HSE06 run on cubic scandium oxide (Ia-3, #206), Co on the Sc site (CoSc), on the 8a site with 6 O neighbours at a mean 2.12 Å finished: minimum Co–O interatomic distance in charge state +4 = 1.83 angstrom, off-centre displacement of the Co atom at charge +4 = 0.00 angstrom, minimum Co–O interatomic distance in charge state +3 = 1.83 angstrom, off-centre displacement of the Co atom at charge +3 = 0.00 angstrom, minimum Co–O interatomic distance in charge state +1 = 1.93 angstrom, off-centre displacement of the Co atom at charge +1 = 0.00 angstrom